At the r2SCAN level, WPb$_3$O$_6$ (space group R3) shows a net magnetization of 0.00 Bohr magnetons per atom.

According to r2SCAN, K3GaO3 (space group C2/m) has a net magnetization of 0.00 Bohr magnetons per atom.

According to r2SCAN+rVV10, TiKPSe$_5$ (space group C2/m) has a net magnetization of 0.00 Bohr magnetons per atom.

According to r2SCAN+rVV10, BiAsTeS$_2$ (space group R3m) has a net magnetization of 0.00 Bohr magnetons per atom.